Calculations on Ti3Nb3Ga2 in R32, No. 155 (spin-orbit: if heavy) with r2SCAN with the coupling to phonons yield a γ (r2SCAN, with SOC correction if any) of 75.02 mJ/(mol K²).
With DD-RSH-CAM with spin-orbit coupling, we obtain for Zn2AuAlSe4 in I-42m, No. 121 a theoretical E_gap of 2.15 eV.
Calculations on Mg2Ni20GeB6 in Fm-3m with r2SCAN meta-GGA yield a K_0 of 218 GPa.
Calculations on TlNbSe3 in P2_12_12_1, No. 19 (temperature: 600, bands: hse06, carriers: electrons, doping: 19) with perturbation theory (r2SCAN) yield an electronic contribution to the dielectric constant as entered in AMSET of 14.6.
With r2SCAN meta-GGA, we obtain for the (103) surface of ThSn2N in P4/nmm a surface energy of 0.67 J/m².
Calculations on the (201) surface of Pd5GaAs in P4/mmm with r2SCAN meta-GGA yield a surface energy of 1.40 J/m².
Calculations on LaSmO2Te in I4mm, No. 107 with HSE06 hybrid DFT yield an average volume per atom of 21.3 Å^3/atom.
With r2SCAN meta-GGA, we obtain for Hf4C3S in P63/mmc a modulus of rigidity of 151 GPa and a Young modulus of 365 GPa.
With r2SCAN meta-GGA, we obtain for Be2Si5N8 in P2_1/m, No. 11 a magnetic moment of 0.00 μB per atom.
Calculations on Be3ScO3F3 in R3, No. 146 with r2SCAN meta-GGA yield a density ρ of 3.16 g/cm3 and an atomization energy per atom of 6.01 eV atom⁻¹.
Calculations on KHgC4 in P6/mmm, No. 191 with r2SCAN meta-GGA yield a magnetic moment of 0.00 μB per atom.
Calculations on ScWO4 in C2/m with r2SCAN meta-GGA yield an E_form of -2.90 eV atom⁻¹.
Calculations on BaZrBO4F in Pm, No. 6 with a learned potential, harmonic, on a structure that the potential relaxed and DFT didn't yield a frequency of the softest zone-centre optic mode with a machine-learning interatomic potential (negative when imaginary) of 66 cm-1, a maximum phonon frequency at Γ from a machine-learned interatomic potential (no NAC) of 1291 cm-1, a MLIP-predicted frequency of the softest cell-doubling mode (negative for an unstable mode) of -95 cm-1, a largest imaginary phonon frequency from a machine-learning potential (given as negative, 0 if none) of -95 cm-1 and a maximum phonon frequency (machine-learning potential) of 1436 cm-1.
Calculations on a (2 0 -1)-oriented surface of Ga4NbO8 in C2/m, No. 12 with r2SCAN meta-GGA yield a surface energy of 0.96 J/m².
Calculations on Ba3PCl3 in Pm-3m, No. 221 with r2SCAN+rVV10 yield a lowest phonon frequency ω_min across Γ (acoustic modes excluded) and the cell-doubling q-points in vdW-inclusive r2SCAN of 30 cm-1.
With r2SCAN meta-GGA, we obtain for a (11-20)-oriented surface of Mg6Pd3Sn in P-3m1, No. 164 a surface energy of 0.90 J/m².
Calculations on ScSbO4 in P2/c with HSE06 hybrid DFT yield a theoretical minimum direct energy gap of 4.80 eV.
Calculations on Mn5Ti4O18 in P-1, No. 2 with r2SCAN meta-GGA yield an average volume per atom of 10.2 Å^3/atom.
With r2SCAN meta-GGA, we obtain for WAlGe in Fdd2, No. 43 an E_form of -0.06 eV atom⁻¹.
With Boltzmann equation in r2SCAN+rVV10, we obtain for K3AgAl4O8 in P2_1, No. 4 a coherence fraction κ_C/(κ_P + κ_C) at 300 K in vdW-corrected r2SCAN of 60 %, a lattice thermal conductivity anisotropy ratio κ_max/κ_min at 300 K (BTE, r2SCAN) of 1.27, a worst-direction phonon thermal conductivity k_ph at 300 K (Boltzmann transport, r2SCAN) of 1.21 W m-1 K-1, a mean fractional phonon linewidth ⟨Γ/ω⟩ at T = 300 K from vdW-corrected r²SCAN of 6.9 % and a directionally averaged lattice thermal conductivity κ_L at 300 K from the r2SCAN phonon BTE of 1.42 W m-1 K-1.
Calculations on AgRh2Ir3As6Se6 in P3, No. 143 with a learned potential, on a structure that the potential relaxed and DFT didn't yield a MLIP-relaxed volume (no DFT relaxation) of 17.86 Å^3/atom, an energy of formation ΔE_f from a machine-learned interatomic potential at the geometry optimized with that potential rather than DFT of -0.487 eV atom⁻¹ and a MLIP energy above competing phases (MLIP-relaxed structure, no DFT relaxation) of 89 meV per atom.
Calculations on 2H-copper scandium oxide with r2SCAN+rVV10 yield a K_0 of 153 GPa.
With time-dependent r2SCAN, we obtain for K3SrTe in P4/nmm, No. 129 a main peak position of the TDDFT energy-loss function of 8.7 eV.
Calculations on MgBeSe2 in I-42d with r2SCAN+rVV10 yield a magnetic moment of 0.00 μB per atom.
With a thermal average over PBEsol's bands (fitted to HSE06's), we obtain for AgCuAl2S4 in I-42m a m*_cond (electrons, HSE06 bands) of 0.262 mₑ.
With HSE06 hybrid DFT, we obtain for Ag3PO4 in P-43n a theoretical minimum direct energy gap of 1.91 eV.
Calculations on Hf4TeO11 in P-1 with HSE06 hybrid DFT yield an E_form of -2.88 eV atom⁻¹.
With HSE06 with spin-orbit coupling, we obtain for BiAsSe2S in R3m a linear-in-k spin-splitting parameter of the conduction band edge from HSE06 of 1.95 eV Å, an overall single-axis fraction of the CBM spin texture (HSE06) of 50 %, an E_g^dir − E_g (HSE06+SOC) of 0.00 eV, a HSE06 overall share of valence-band-edge spins along a single axis of 50 %, a ΔE_valley (VBM, HSE06) of 0.000 meV and a Rashba contribution to the spin texture at the conduction band edge (HSE06) of 100 %.
Calculations on the (131) surface of CaPdO3 in Cmcm with r2SCAN meta-GGA yield a surface energy of 1.62 J/m².
With DFT (PBEsol), we obtain for MgHfNbN3 in Imm2, No. 44 an average volume per atom of 10.6 Å^3/atom.
Calculations on Al4Si in R-3m, No. 166 with r2SCAN meta-GGA yield a density ρ of 2.92 g/cm3, an E_hull (compound itself excluded from the hull) of 127 meV per atom, an atomization energy per atom of 3.68 eV atom⁻¹ and a Fermi-level density of states of 0.37 per eV per atom.
Calculations on Ba5Bi6O18 in P1 with r2SCAN, from the optical spectrum yield a plasma frequency of the Drude term of 2.43 eV.